DFT results

According to DFT-PBEsol, Sr4SbBr5(010) surface (space group C2/m) (4.6 Å film) has a surface energy per unit area of 0.4 J m⁻².
According to DFT-HSE06, the (001) surface of Pt2Ni5 (space group C2/m) (5.7 Å film) (remark: doubtful: the cells may be in different spin or electronic states, so their differences needn't come from the stated change) has a density of states within about 0.2 eV of the Fermi energy of 0.310 states/eV per atom, a spin polarization near the Fermi level of -27.42 % and a largest local magnetic moment (spin contribution) of 1.168 μ_B.